- O12V2W3 (space group Pbcn): CHGNet 0.3.0 (machine-learned potential) (remark: without LO-TO splitting) top zone-centre optical mode 902 cm⁻¹
- Ca6F6O2S (space group P-31m): HSE06+D3(BJ) (remark: without LO-TO splitting) top zone-centre optical mode 415 cm⁻¹